Simulation summary

crystal; case; method; remark; reaction energy of the ligand's uptake [eV]
bare amorphous Al2O3; reaction Al* + Hacnac(g) → Al(acnac)* + H* (on O) (acnac = 4-iminopent-2-en-2-olate) at a top Al atom (originally bonded to 3 O), 1.11 nm² cell; r2SCAN+rVV10; "not checked against measurements; one patch of a glass that a learned potential made"; -2.64